Computed values

formula, symmetry, system, theory, remark, result
bare amorphous InGaZnO4, -, "Cl atom (bonded to Zn, and to In of the surface) of intact adsorbed ZnCl2, coverage 0.86 per nm²", HSE06 ΔSCF on r2SCAN+rVV10 geometries, "not checked against measurements; one small patch, and a learned potential made the glass", core-level Cl 2p3/2 binding-energy shift (relative to Cl bonded to Zn in gaseous ZnCl2) -1.42 eV
the gas-phase dissociation Cu(PH3) → Cu + PH3, -, -, PBE0-D3(BJ)//ωB97X-D3(BJ), not checked against measurements, bond dissociation energy at 0 K 0.49 eV
amorphous Ga2O3, -, "Ga atom (with a share of the trapped electrons; neighbours O at 1.87, 1.88 and 1.95 Å; nearest metal Ga at 2.44 Å; 1.71 Å from the defect) at an O vacancy holding one H (charge -1; as H on metal; the missing O was bonded to 3 Ga; nearest metals Ga at 1.5 Å, Ga at 1.7 Å, Ga at 2.2 Å, Ga at 2.9 Å and Ga at 3.4 Å)", r2SCAN, "such values missed their lab check; a learned potential made the glass; metals trap two of the electrons, and in HSE06 such forms are almost never as stable as charge +1; includes a lasting rearrangement of the glass; the sign means little, as η is near 1", quadrupole coupling C_Q of ⁷¹Ga 22.8 MHz; field-gradient asymmetry η 0.83
baddeleyite-type hafnium oxide, -, "Ta at an interstitial site (Ta_i), net spin 0 μB at charge +5 and 1 μB at charge +4", HISS, the same atoms are lower as another defect; an unsure charge correction, mass-weighted displacement ΔQ between the charge states (+5/+4) 2.16 amu^½ Å; largest displacement of an atom between the charge states (+5/+4) 0.10 Å
one Ag atom on a free-standing pristine HfSe2 monolayer with the octahedral 1T structure, -, -, RPBE on r2SCAN+rVV10 geometries, the same calculation in r2SCAN+rVV10 missed its lab check; may not be converged, energy relative to the free atom (at the transition state for passing through) 1.66 eV
anatase-type TiO2 containing 2 oxygen vacancies and 4 Ti-site Al for every 8 formula units, -, "lowest arrangement found, stress-free, space group P1, the ideal anatase cell's axes a ≤ b", LDA, the same calculation in PBEsol on the r2SCAN+rVV10 structure missed its lab check; the anatase cell is probably only metastable; the anatase cell is partly reconstructed, optical permittivity along a 4.11; optical permittivity along b 4.21; optical permittivity along c 4.65
wurtzite AlN with 8.33% Zn and 8.33% Ti on the cation sublattice, -, "(0001) film at +3% biaxial strain, one quasi-random Al40Zn4Ti4N48 cell", PBEsol, the same calculation in r2SCAN+rVV10 missed its lab check, optical permittivity perpendicular to c 5.23; optical permittivity along c 5.69
bare (110) face of molybdenum, -, "reaction Zr(NMe2)4 → C8H23N4Zr* + H* (by C-H scission; Zr(NMe2)4 = tetrakis(dimethylamido)zirconium), 1.12 nm² cell", optB88-vdW//r2SCAN+rVV10, not checked against measurements, "reaction energy (from the separated reactants to the adsorbed products, with the surface annealed) -4.08 eV"
rock-salt ZrN, Fm-3m, Re on Zr's site, r2SCAN, not checked against measurements, isotropic principal value of the elastic dipole (positive if it expands the crystal) -7.5 eV
"OH-terminated α-cristobalite SiO2(101), 4.9 single SiOH/nm²", -, "reaction O-Hf(MeCp)2(OMe)* → O-HfH(MeCp)2* + H2C=O (β-hydride elimination; following O-H* + Hf(MeCp)2Me(OMe) → O-Hf(MeCp)2(OMe)* + CH4; the grafted Hf is bonded to one O of the surface), 1.63 nm² cell", r2SCAN+rVV10, -, Hf-H distance at the transition state (a bond that the reaction forms) 1.93 Å; C-H distance at the transition state (a bond that the reaction breaks) 1.87 Å; Hf-O distance at the transition state (a bond that the reaction breaks) 2.89 Å; lower bound on the transition state's imaginary frequency 141 cm-1
Ge, Fd-3m, "Lomer edge dislocation, Burgers vector 1/2⟨110⟩, line along ⟨110⟩, glide plane (001), core structure: 5/7 ring, dipole array with cores 20 Å apart", r2SCAN, "not checked against measurements; the cell has little or no gap, so it may not be converged; the crystal between the cell's cores is strongly sheared", line energy (core and elastic parts) 0.974 eV/Å
clean C54 TiSi2(001) surface, -, "surface Ti atom (bonded to H and 8 Si, and to Ge of the adsorbate; level with the adsorbate-free surface's top heavy atom) beside reacted GeH4 (split into GeH3 (on Si and Ti) and H (on Si and Ti)), coverage 0.64 per nm²", r2SCAN on r2SCAN+rVV10 geometries, "the thin slab distorts; the surface is metastable, as it has a lower form; other products may be lower", "Bader charge of Ti (ground state) 1.25 e; Bader charge of Ti (with the core hole, counting its charge) 0.84 e"
isolated neutral Ar–Mo diatomic system, -, "lowest electronic state found, relative to the separate atoms", scalar-relativistic ωB97M-V, not checked against measurements, interaction energy (3.25 Å apart) 0.103 eV; interaction energy (3.5 Å apart) 0.064 eV
the sublimation 2 Be(BH4)2(s) → Be2B4H16(g), -, "chain structure, space group I41cd, 8 formula units per primitive cell", r2SCAN+rVV10//rev-vdW-DF2, the same calculation in rev-vdW-DF2 missed its lab check on differences between like compounds, static sublimation energy (no vibrations) 105.8 kJ/mol; sublimation enthalpy at 298 K 99.6 kJ/mol
(33-67) symmetric tilt boundary about the [1-100] axis in hexagonal close-packed Ru, -, -, r2SCAN, not checked against measurements, "work of separation to the crystal's plain, relaxed faces 5.08 J/m²; work of cleaving the perfect crystal on the boundary's planes 6.92 J/m²"
NiAl, Pm-3m, "under a constant hydrostatic pressure of 8 GPa, in tension along [100], other stresses relaxed, stress and strain counted from the hydrostatic state", r2SCAN, past the first instability in r2SCAN, "transverse strain (along [010], at 40% tensile strain) -10.9 %; transverse strain (along [010], at 42.5% tensile strain) -11.2 %; transverse strain (along [010], at 45% tensile strain) -11.3 %; transverse strain (along [010], at 47.5% tensile strain) -11.5 %; transverse strain (along [010], at 50% tensile strain) -11.7 %; transverse strain (along [010], at 52.5% tensile strain) -11.8 %"
alpha-alumina, -, "substitutional Fe impurity at the Al site (Fe_Al), charge +2, 3 unpaired electrons", PBEsol, -, on-site force constant of Fe (softest direction) 31.0 eV/Å²; on-site force constant of Fe (intermediate direction) 34.4 eV/Å²; on-site force constant of Fe (stiffest direction) 34.4 eV/Å²
water attack on the SiN_x model cluster Si(OH)3-NHSiF3 in the aqueous phase with rupture of the Si–N bond, -, "3 further explicit waters, in pure water, associative path", ωB97M-V/SMD//B3LYP-D4, this method missed its lab check, electronic energy of the reactant complex relative to the separated reactants -43.4 kJ/mol; electronic energy of the first transition state relative to the separated reactants (Si-O forms and 2 H transfers) 20.6 kJ/mol; electronic energy of the intermediate relative to the separated reactants (adduct) 14.6 kJ/mol; electronic energy of the second transition state relative to the separated reactants (Si-N breaks and H transfer) 25.5 kJ/mol; electronic energy of the product complex relative to the separated reactants -65.5 kJ/mol
the reaction Rh(C2H4)2(Cp)* → Rh(cyclo[CCHCHCHCH])(C2H4)2* + H* on Rh(111) precovered with 5.1 H per nm², -, 1.57 nm² cell, rev-vdW-DF2, this method missed its lab check on clean surfaces' barriers, "activation barrier from the adsorbed reactant 0.58 eV; energy of the transition state less that on the clean surface, both relative to the gas 0.05 eV"
gas-phase dissociative ionization e⁻ + hmds → (CH3)3SiN + SiMe3⁺ + 2 e⁻, -, parent molecule: bis(trimethylsilyl)aminyl radical, ωB97M-V//ωB97X-D3(BJ), not checked against measurements, thermochemical threshold energy at 0 K 10.50 eV
an extra K atom in amorphous La2O3, -, "charge +1, Fermi level at mid-gap, mean over cells' lowest sites", r2SCAN, not checked against measurements; a learned potential made the glass; the glass settled further in some cells, solution energy (against bulk K) -0.99 eV; solution energy (against a free K atom) -1.83 eV
"tetragonal (P42/nmc) phase of Hf0.5Zr0.5O2 doped with In on 12.5% of cation sites, with 3.12% of the O sites vacant for charge compensation", -, "stress-free, one quasi-random Hf14Zr14In4O62 cell", r2SCAN+rVV10, not checked against measurements, shortest edge of the pseudocubic cell 5.074 Å; middle edge of the pseudocubic cell 5.085 Å; longest edge of the pseudocubic cell 5.170 Å
dissociation of adsorbed Mo(NH2)I3 into adsorbed Mo(NH)I3 and H on Mo/N-terminated β-Mo2N(001), -, -, harmonic transition-state theory on rev-vdW-DF2, "this method missed its lab check on barriers; the program warned about an electronic state; close to its periodic image, so may depend on the cell's size", log10 of the forward rate constant in s⁻¹ (200 °C) 0.1; log10 of the forward rate constant in s⁻¹ (300 °C) 2.5; log10 of the forward rate constant in s⁻¹ (400 °C) 4.2
a free-standing (100) film of 6 cation layers cut from rutile (P42/mnm) TiO2, -, bare, r2SCAN+rVV10, the same calculation in HSE06 missed its lab check; the k-mesh can miss a band edge, "ionisation energy (from the bulk band edge, mean of both faces) 7.69 eV"